Within r2SCAN meta-GGA, the (201) surface of Fe5B2 [C2/c] is found to have an electron work function of 4.6 eV.
Within r2SCAN meta-GGA, a (20-21)-oriented surface of NiAs-type PtPb is found to have an electron work function of 4.2 eV.
Within r2SCAN meta-GGA, a (0001)-oriented surface of ThAl3 [P63/mmc] is found to have an electron work function of 3.8 eV.
Within r²SCAN+rVV10, a (100)-oriented surface of Ba4O3 [Pm-3m] is found to have an electron work function of 2.2 eV.
A (011)-oriented surface of Fe13Si2 [P-1] was studied in r2SCAN meta-GGA, where its electron work function equals 4.0 eV.
A (131)-oriented surface of TmNiSi2 [Cmcm] (non-spin-polarized) was studied in r2SCAN meta-GGA, where its electron work function equals 4.2 eV.
Within r2SCAN meta-GGA, the (100) surface of Fe10GaB3 [Fm-3m] is found to have an electron work function of 4.5 eV.
Within r2SCAN meta-GGA, a (10-12)-oriented surface of zirconium thallium carbide MAX phase is found to have an electron work function of 3.2 eV.
A (110)-oriented surface of Mn2Co4NiSiB2 [P4/mbm] was studied in r2SCAN meta-GGA, where its electron work function equals 4.6 eV.
A (201)-oriented surface of ErNiSn [Pnma] (non-spin-polarized) was studied in r2SCAN meta-GGA, where its electron work function equals 3.7 eV.
Within r2SCAN meta-GGA, a (110)-oriented surface of Zr2Ni [I4/mmm] is found to have an electron work function of 3.7 eV.
A (010)-oriented surface of Ca2FeMoO6 [P21/c] was studied in r2SCAN meta-GGA, where its electron work function equals 4.4 eV.